Computed values

* sodium manganese oxide (Na<sub>4</sub>Mn<sub>2</sub>O<sub>5</sub>) (space group #70): PBE+U net moment 0.00 μB per atom
* manganese diboride (space group #191), (11-20) biaxial strain, ε = -3.6%: DFT (r2SCAN) (remark: not the ground state) net moment 0.76 μB per atom [experiment: unstrained MnB2 (AlB2 type, P6/mmm): saturation moment per atom = 0.0833 μB (bulk magnetic measurements)]